First-principles data

the aqueous cleavage of the Si-Sn bond of SiH2(OH)-SnH3 (a cluster model of SiGeSn) by HF2⁻, 3 further explicit waters, etchant at 1 mol/L, associative path
functional: ωB97M-V/SMD//B3LYP-D4
remark: this method missed its lab check; rough, as its top isn't a saddle
Gibbs energy barrier at 25 °C (largest rise from the reactants or any minimum reached first): 41.7 kJ/mol
log10 of the Eyring rate per bond in s⁻¹ (25 °C, 1 mol/L of etchant): 5.5
log10 of the second-order Eyring rate constant per bond in L mol⁻¹ s⁻¹ (25 °C, dilute limit): 5.5